layered hexagonal (held flat) AlN with Zn on 4.17% of the cation sites and Hf on 4.17% of the cation sites, stress-free, one quasi-random Al44Zn2Hf2N48 cell | HSE06 on r²SCAN+rVV10 geometries (remark: this method missed its lab check) | calculated energy gap (counting any defect levels) 4.32 eV
rutile TiO2 with 2 Sc for Ti and 1 O vacancy in 8 formula units, lowest arrangement found, (001) film at -2% biaxial strain, space group Imm2 | DD-PBE0 on r²SCAN+rVV10 geometries (remark: not checked against measurements) | calculated energy gap 3.90 eV
polar orthorhombic (Pca21) ZrO2 with Ni on 3.12% of the cation sites and compensating vacancies on 1.56% of the O sites, stress-free, one quasi-random Zr31NiO63 cell, lowest unconstrained path found for polarization reversal in 32 formula units | HSE06 on r²SCAN+rVV10 geometries | calculated energy gap (at the transition state) 4.45 eV
Ge-doped monoclinic ZrO2 (P21/c) with 9.38% of cation sites substituted, 0 GPa, Zr29Ge3O64 quasirandom supercell, single configuration | HSE (remark: not checked against measurements) | calculated energy gap (counting any defect levels) 5.40 eV
polar orthorhombic (Pca2_1) Hf0.5Zr0.5O2, Gd on 3.12% of cation sites, Sc on 3.12% of cation sites, compensating O vacancies on 1.56% of O sites, unstressed, a single quasi-random Hf15Zr15GdScO63 supercell, uniform P reversal in which polar and spacer layers trade places | HSE06 on r²SCAN+rVV10 geometries (remark: the band's highest image may be no saddle; another path to the same state is lower; 4f levels left out) | calculated energy gap (at the transition state) 4.99 eV
rutile TiO2, (111) film clamped to the lattice of RuO2, space group C2/m | DD-PBE0 on r²SCAN+rVV10 geometries (remark: not checked against measurements) | calculated energy gap 3.08 eV
La/Cl co-substituted rutile TiO2 (2 Ti-site La and 2 O-site Cl per 8 f.u.), lowest-energy config. found, stress σ = 0, s.g. P1 | DD-PBE0 on r²SCAN+rVV10 geometries (remark: not checked against measurements; the rutile cell is probably only metastable; the rutile cell is partly reconstructed) | calculated energy gap 4.40 eV
Al-doped rutile TiO2 with 2 Al replacing Ti and 1 O vacancy per 16 formula units, lowest-energy configuration found, (101) film under -2% biaxial strain, space group P1 | DD-PBE0 on r²SCAN+rVV10 geometries (remark: not checked against measurements; the rutile cell can't hold a distortion that may lower it; for one orientation of the dopants) | calculated energy gap 3.33 eV
GaN in the B4 (wurtzite) structure, stress-free, uniform polarization reversal through the layered hexagonal structure | HSE06 on r²SCAN+rVV10 geometries | calculated energy gap (at the transition state) 2.75 eV
Ca-doped wurtzite GaN with 6.25% cation substitution and compensating N vacancies on 2.08% of N sites, zero stress, single Ga45Ca3N47 SQS, lowest-energy unconstrained switching path found, 48 f.u. reversed | HSE06 on r²SCAN+rVV10 geometries | calculated energy gap (at the transition state) 2.14 eV
t-phase ZrO2 (space group P42/nmc) with 12.5 cation% Y and 12.5 cation% Nb, 0 GPa, Zr24Y4Nb4O64 quasirandom supercell, single configuration | HSE (remark: not checked against measurements) | calculated energy gap (counting any defect levels) 4.96 eV
(010)-oriented 180° domain boundary in polar orthorhombic HfO2, space group Pca2_1, polar layers offset by ½ cell, tetragonal pattern unchanged, biaxial strain -1% in the plane normal to the polar axis | HSE06 on r²SCAN+rVV10 geometries (remark: not checked against measurements) | calculated energy gap (of a single domain, on the supercell's k-mesh) 6.13 eV | calculated energy gap (with the walls, on the supercell's k-mesh) 6.05 eV | valence band maximum relative to that of a single domain 0.08 eV | E_c − E_c(single domain) 0.00 eV
P42/nmc tetragonal HfO2, Sc on 12.5% of cation sites, compensating O vacancies on 3.12% of O sites, lattice-matched to the polar phase's (111) plane under +2% biaxial strain, own minimum-energy orientation, cation disorder from a single Hf28Sc4O62 SQS | r²SCAN+rVV10 (remark: not checked against measurements; the tetragonal cell is distorted, and is tetragonal only on average) | calculated energy gap (counting any defect levels) 4.69 eV
wurtzite AlN containing 33.3 at.% indium relative to total cations, (0001)-oriented film at 0% biaxial strain, single Al32In16N48 special quasirandom structure | r²SCAN (remark: the same calculation in HSE06 missed its lab check) | calculated energy gap (counting any defect levels) 2.46 eV
polar orthorhombic (Pca21) ZrO2, (101) film at 0% biaxial strain | HSE06 on r²SCAN+rVV10 geometries (remark: not checked against measurements) | calculated energy gap 5.52 eV
lanthanum-doped zinc blende Al0.75Sc0.25N, 16.7 at.% on the cation sublattice, 0 GPa, Al28Sc12La8N48 quasirandom supercell, single configuration | r²SCAN (remark: the same calculation in HSE06 missed its lab check) | calculated energy gap (counting any defect levels) 2.52 eV
Sc-doped wurtzite GaN with Sc on 50% of cation sites, confined to alternate (0001) planes, fully relaxed Ga24Sc24N48 supercell | DFT-LDA (remark: the same calculation in HSE06 missed its lab check) | calculated energy gap (counting any defect levels) 2.34 eV
wurtzite Al0.67Sc0.33N containing 16.7 at.% yttrium relative to total cations, (0001)-oriented film at -2% biaxial strain, single Al24Sc16Y8N48 special quasirandom structure | HSE06 on r²SCAN+rVV10 geometries (remark: this method missed its lab check) | calculated energy gap (counting any defect levels) 4.08 eV
Hf0.5Zr0.5O2 (polar orthorhombic Pca2₁) doped with Sc on 6.25% of the cation sublattice and charge-balanced by vacancies on 1.56% of O sites, (001)-oriented film at +1% biaxial strain, single Hf15Zr15Sc2O63 special quasirandom structure | HSE06 on r²SCAN+rVV10 geometries (remark: not checked against measurements) | calculated energy gap (counting any defect levels) 5.01 eV
anatase TiO2:Al,Ta (2 Al and 2 Ta at Ti sites, 8-formula-unit cell), lowest-energy config. found, stress σ = 0, s.g. C222 | DD-PBE0 on r²SCAN+rVV10 geometries (remark: not checked against measurements) | calculated energy gap 4.17 eV
alpha-V2O5 (Pmmn) | rev-vdW-DF2 (remark: has imaginary modes; on a k-mesh that can miss the band edges) | calculated energy gap 1.79 eV; vs experiment: band gap = 2.2 eV
monoclinic HfO2 (P21/c) alloyed with Al and Ta at 6.25% and 6.25% of the metal sites, respectively, lattice-matched to the polar phase's (001) plane under -2% biaxial strain, own minimum-energy orientation, cation disorder from a single Hf28Al2Ta2O64 SQS | GGA-PBEsol (remark: not checked against measurements) | calculated energy gap (counting any defect levels) 3.61 eV
P42/nmc tetragonal ZrO2:(Ga,F), Ga on 3.12% of cation sites, F on 1.56% of anion sites, 0 GPa, Zr31GaO63F quasirandom supercell, single configuration | HSE06 on r²SCAN+rVV10 geometries (remark: not checked against measurements) | calculated energy gap (counting any defect levels) 5.76 eV
tetragonal (P42/nmc) ZrO2 co-doped with Gd on 12.5% and Ce on 6.25% of the cation sites, with compensating vacancies on 3.12% of the O sites, 0 GPa, Zr26Gd4Ce2O62 quasirandom supercell, single configuration | HSE06 on r²SCAN+rVV10 geometries (remark: not checked against measurements; 4f levels left out) | calculated energy gap (counting any defect levels) 3.84 eV
Ti-substituted wurtzite Al0.75Sc0.25N (cation-site fraction 12.5%) with compensating cation vacancies (cation-site fraction 4.17%), 0 GPa, Al28Sc12Ti6N48 quasirandom supercell, single configuration | HSE (remark: this method missed its lab check) | calculated energy gap (counting any defect levels) 3.38 eV
P42/nmc tetragonal ZrO2, Sr on 6.25% of cation sites, compensating O vacancies on 3.12% of O sites, lattice-matched to the polar phase's (001) plane under 0% biaxial strain, own minimum-energy orientation, cation disorder from a single Zr30Sr2O62 SQS | HSE06 on r²SCAN+rVV10 geometries (remark: not checked against measurements; the tetragonal cell is distorted, and is tetragonal only on average) | calculated energy gap (counting any defect levels) 5.54 eV
In-doped layered hexagonal Al0.67Sc0.33N (12.5% of cation sites, layers held flat), 0 GPa, Al26Sc16In6N48 quasirandom supercell, single configuration | HSE06 on r²SCAN+rVV10 geometries (remark: this method missed its lab check) | calculated energy gap (counting any defect levels) 2.95 eV
antipolar orthorhombic (Pbca) Hf0.5Zr0.5O2 doped with 6.25 cat.% La, charge-compensated by oxygen vacancies on 1.56% of the O sites, 0 GPa, Hf15Zr15La2O63 quasirandom supercell, single configuration | GGA-PBEsol (remark: not checked against measurements) | calculated energy gap (counting any defect levels) 3.59 eV
perovskite SrTiO3 supercell of 8 formula units with 1 Ti replaced by Sc and another 1 by Nb, lowest-energy config. found, stress σ = 0, s.g. P1 | HSE06 on r²SCAN+rVV10 geometries (remark: not checked against measurements; functionals give different space groups) | calculated energy gap 3.32 eV
(Ca, Ti)-codoped w-AlN with Ca on 16.7% and Ti on 16.7% of cation sites, (0001)-oriented film at +2% biaxial strain, single Al32Ca8Ti8N48 special quasirandom structure | r²SCAN (remark: the same calculation in HSE06 missed its lab check) | calculated energy gap (counting any defect levels) 1.62 eV
monoclinic (P21/c) HfO2 with N on 1.56% of the anion sites and F on 1.56% of the anion sites, stress-free, Hf32O62NF cell | DFT-LDA (remark: not checked against measurements) | calculated energy gap (counting any defect levels) 3.72 eV
bilayer of α-In2Se3-type Ga2S3 (fourfold side down) in AbBcA BcCaB stacking, stacking sequence read from the bottom up, capital letters denote anions | rev-vdW-DF2 (remark: not checked against measurements) | calculated energy gap 0.34 eV